Calculated properties

| formula | space group | case | method | remark | result |
|---|---|---|---|---|---|
| charge-compensated Gd/Sc co-doped polar orthorhombic ZrO<sub>2</sub> (Pca2_1) with Gd on 3.12% and Sc on 3.12% of cation sites and vacancies on 1.56% of O sites | - | zero stress, one Zr<sub>30</sub>GdScO<sub>63</sub> SQS supercell, coherent switching path through the t-phase | r2SCAN | the same calculation in r2SCAN+rVV10 missed its lab check; real films switch at far lower fields | intrinsic switching field from the maximum slope of the energy path, forward 8.4 MV/cm; intrinsic E<sub>c</sub> from the steepest slope of the path (backward) 6.9 MV/cm |
| F_Ta defect at a depth of 0.6 Å in N-terminated ε-TaN(10-11) | - | F shifts off the site during geometry optimization | r2SCAN+rVV10 on rescaled rev-vdW-DF2 geometries | the same calculation in rev-vdW-DF2 missed its lab check on pure metals; metastable, as the impurity lies over 1 eV lower away from the site; reference state: metastable, as a structure with a displaced host atom lies lower | segregation energy relative to the equivalent site 3.7 Å below the surface (negative if this site is favored) -3.37 eV |
| cubic indium oxide | - | Er substituting for In, substitutional on Wyckoff site 24d with 6 oxygen atoms around it at a mean 2.19 Å, each species in equilibrium with its pure element | rev-vdW-DF2 with HSE06 band edges | the guest's 4f shell is frozen; not checked against measurements | defect formation energy with E<sub>F</sub> halfway between the VBM and CBM -4.58 eV; ground-state defect charge for E<sub>F</sub> − E<sub>V</sub> = E<sub>g</sub>/2 0.00 e |
| gaseous difluorocarbene (CF2) | - | C atom (bonded to 2 F), isolated, in vacuum | RPBE ΔSCF on r2SCAN+rVV10 geometries | - | C 1s CEBE (vs. vacuum, calibrated to one measured line) 297.87 eV; E<sub>B</sub>(C 1s) − E<sub>B</sub>(C 1s of C bonded to 4 H in gas-phase CH<sub>4</sub>) 7.03 eV |
| O interstitial in amorphous In-Ga-Zn-O (In:Ga:Zn = 1:3:2) | - | at a site where it rests at charge 0 as a peroxide ion, with O bonded to Zn at 1.98 Å, Zn at 2.07 Å, and O bonded to Ga at 1.85 Å, Ga at 2.13 Å, Fermi level at the conduction band minimum, against ½O2 | HSE06 | a learned potential made the glass; not checked against measurements, and a related check on crystals missed; one site in one model; includes a lasting rearrangement of the glass | E<sub>form</sub>, charge state -2 -1.29 eV |
| bare W(110) | - | MoCl5 adsorbed on a full inhibitor layer of 1,2-ethanedithiol (bound by ethanedithiol → C2H4* + 2 S* + H2; 2.0 per nm²), less one molecule per cell,, 1.48 nm² cell | optB88-vdW//r2SCAN+rVV10 | not checked against measurements; the inhibitors move aside, over an unknown barrier | energy of molecular adsorption, with negative values meaning bound -4.99 eV |
| Hf<sub>0.5</sub>Zr<sub>0.5</sub>O<sub>2</sub>:Sc (Pca2₁, 6.25% cation-site substitution, 1.56% of O sites vacant for charge balance) | - | uniform switching with polar-spacer interchange, (111) film, ε<sub>biax</sub> = +3%, one quasirandom Hf<sub>15</sub>Zr<sub>15</sub>Sc<sub>2</sub>O<sub>63</sub> cell | r2SCAN | not checked against measurements | E<sub>reversed</sub> − E<sub>initial</sub> (dopants fixed in place) -1.7 meV per formula unit; ferroelectric polarization P<sub>s</sub> along c, half of the total reversal 2P_s 36.2 μC cm⁻² |
| substitutional OH on the Se site in freestanding single-layer 1T-SnSe<sub>2</sub> | - | - | rev-vdW-DF2 | depends on the cell's size; a lower bound, as the guest's own compounds aren't counted; not checked against measurements | E<sub>form</sub> (neutral), Sn-rich, O from O<sub>2</sub>(g) and H from H<sub>2</sub>(g) -2.59 eV; E<sub>form</sub> (neutral), Se-rich, O from O<sub>2</sub>(g) and H from H<sub>2</sub>(g) -2.18 eV |
| CH<sub>3</sub>C(CH)CHC(CH<sub>2</sub>)CH<sub>2</sub>(ads) → CH<sub>3</sub>C(C)CHC(CH<sub>2</sub>)CH<sub>2</sub>(ads) + H(ads) on the Ru(10-15) surface | - | - | harmonic transition-state theory on rev-vdW-DF2 | this method missed its lab check on barriers | log10(k<sub>f</sub>/s⁻¹) at 200 °C 12.8; log10(k<sub>f</sub>/s⁻¹) at 300 °C 12.9; log10(k<sub>f</sub>/s⁻¹) at 400 °C 13.0; log10(k<sub>rev</sub>/s⁻¹) at 300 °C, per site at unit coverages 5.8 |
| OH-covered monoclinic HfO<sub>2</sub>(-111) (2.3 terminal OH nm⁻², 2.3 bridging OH nm⁻²) | - | band of the bend of OH bonded to Hf (3 modes per cell) at the reacting site before the step O-H* + HfI4 → O-HfI3* + HI, cell covering 1.3 square nanometres | rev-vdW-DF2 | not checked against measurements | surface-normal component of the infrared intensity per cell 75 km/mol |
| gas-phase dissociative electron attachment e⁻ + SnEt3Cl → SnEt2Cl⁻ + C2H5 | - | - | B2GP-PLYP-D3(BJ)//ωB97X-D3(BJ) | not checked against measurements | thermochemical threshold E<sub>th</sub>(0 K) 0.42 eV |
| bare α-Al2O3(0001) | - | recoil ejection of Al from the surface, kick along the outward normal to the Al atom, which has 3 Al-O bonds to the surface and is outermost, 1.37 nm² cell at 0 K, one trajectory after a recoil of 16.96 eV | r2SCAN molecular dynamics | - | maximum restoring force on the Al atom 9.19 eV/Å; outward normal displacement of Al at peak force 1.16 angstrom; off-normal flight angle at the point of Al escape 0 °; in-plane kinetic energy of Al on leaving the surface 0.00 eV; slab kinetic energy as the Al atom clears the surface 0.98 eV; largest substrate-atom displacement u<sub>max</sub> at the instant the emitted Al gets clear 0.25 angstrom |
| Sr and Ti co-doped wurtzite AlN (12.5% and 12.5% of cation sites, respectively) | - | fully relaxed, single Al<sub>36</sub>Sr<sub>6</sub>Ti<sub>6</sub>N<sub>48</sub> SQS, single domain | r2SCAN+rVV10 | - | clamped-ion piezoelectric constant e33 -0.57 C/m²; e33 − e33^(0), with e33^(0) the clamped-ion term 1.83 C/m²; clamped-ion component C33 of the elastic tensor 399 GPa |
| α-quartz SiO2 | P3221 | interstitial Na, net spin 1 μB at charge 0 and 0 μB at charge -1, in a metastable form at charge -1 | DD-r2SCAN + one-dimensional multiphonon theory with HSE06 coupling | one charge is never the lowest (negative U); one vibration describes it poorly; near or past the s-wave limit, so it only shows fast capture; such values missed their lab check badly, and real capture can be far faster | electron capture cross-section σ<sub>n</sub> at room temperature via direct multiphonon emission, defect charge q = 0 before capture 8e-13 cm² |
| amorphous In-Ga-Zn oxide (In:Ga:Zn = 2:1:2) | - | Zn atom (bonded to 4 O; 3.51 Å from the defect) at an O vacancy holding one H (charge +1; as H on metal; the missing O was bonded to 1 In, 1 Ga and 1 Zn; nearest metals Ga at 1.6 Å, Zn at 2.0 Å, In at 2.4 Å, Zn at 3.5 Å and Zn at 3.7 Å) | r2SCAN | such values missed their lab check; a learned potential made the glass; the sign means little, as η is near 1 | zinc-67 quadrupolar coupling C_Q 15.7 MHz; η (EFG) 0.95 |
| amorphous indium gallium zinc oxide with an atomic ratio of In:Ga:Zn = 1:1:2 | - | O atom (of a hydroxyl; neighbours Zn at 1.98 Å (which has 4 O), In at 2.19 Å (5 O), In at 2.53 Å (6 O); H at 0.970 Å; 0.97 Å from the defect) at interstitial H (charge +1; as a hydroxyl; nearest metals Zn at 2.3 Å, In at 2.6 Å, In at 2.8 Å, Ga at 2.8 Å and Zn at 3.3 Å) | r2SCAN ΔSCF | a learned potential made the glass; without the cell's charged background, about 0.2 eV higher per unit of positive charge | O 1s XPS binding energy shift vs. the mean over O atoms in the defect-free film 1.92 eV |
| P21/c monoclinic phase of HfO<sub>2</sub> with Be dopants at 3.12% of cation sites and charge-neutralizing O vacancies at 1.56% of sites | - | epitaxially strained to the (001) plane of the polar phase at +2% biaxial strain, in its own lowest-energy orientation, single Hf<sub>31</sub>BeO<sub>63</sub> SQS | r2SCAN+rVV10 | - | Bader charge of Be (average) 1.76 e; Bader charge of Hf (average) 2.72 e; Bader charge of O (average) -1.37 e |
| lanthanum thallium carbide La<sub>3</sub>TlC | Pm-3m | r2SCAN-relaxed structure | r2SCAN + spin-orbit coupling + Boltzmann transport with a constant relaxation time | the same calculation in r2SCAN missed its lab check on Hall coefficients for a constant mean free path | 295 K ordinary Hall coeff. (low field, − for electrons, + for holes) 6.08 ×10⁻¹⁰ m³/C |
| amorphous indium gallium zinc oxide with an atomic ratio of In:Ga:Zn = 4:2:3 | - | O atom (bonded to 2 In and 2 Zn; 3.91 Å from the defect) at interstitial H (charge -1; as H on metal; nearest metals In at 1.9 Å, In at 1.9 Å, Ga at 2.8 Å, Ga at 2.9 Å and In at 3.2 Å) | LAK on r2SCAN geometries | such values missed their lab check; a learned potential made the glass; usually not the lowest form at this charge | ¹⁷O quadrupole coupling C_Q (eQV_zz/h) -0.93 MHz |
| gas-phase dissociative ionization e⁻ + AlMe2(AsH3) → AlMe(AsH3) + CH3⁺ + 2 e⁻ | - | - | r2SCAN-D4//ωB97X-D3(BJ) | not checked against measurements | thermochemical threshold E<sub>th</sub>(0 K) 12.42 eV |
| PBr⁺ + F + 2e⁻ channel in electron ionization of gaseous PFBr | - | - | B2GP-PLYP-D3(BJ)//ωB97X-D3(BJ) | not checked against measurements | thermochemical threshold E<sub>th</sub>(0 K) 13.66 eV |
| the gas-phase reaction Ti(C5Me5)(OtBu)3 → Ti(C5Me5)(OH)(OtBu)2 + Me2C=CH2 | - | - | PBE0-D3(BJ) | not checked against measurements | Δ‡H at 298 K (one step) 225.0 kJ mol⁻¹; ΔS‡ (298 K, 1 bar), one step 3 J/(mol K) |
| HfO2/SiO2 on Si0.5Ge0.5(001) strained to Si | - | model's only Si atom bonded to two Ge, one O and one Si in the Si0.5Ge0.5 in a stack | PBEsol on HSE06 geometries | atoms' shifts narrowly missed their lab check; one small model of the interface; the alloy is an ordered stand-in; the frozen core made Si's shifts 12% too large in test molecules | initial-state Si 2p binding-energy shift (relative to the mean line inside the Si0.5Ge0.5) 0.67 eV |
| W at the coincidence interface of Ru(0001) with N-terminated TiN(111) | - | one solute atom per 1.01 nm², matched at 16:13 surface cells, rotated by 13.9°, TiN strained by 0.3% and 0.3% | RPBE | the same calculation in r2SCAN missed its lab check; an idealized interface, with no sites tried inside the TiN | ΔW<sub>sep</sub> per solute atom (Rice-Wang), solute on the TiN fracture surface, negative for embrittlement 0.63 eV |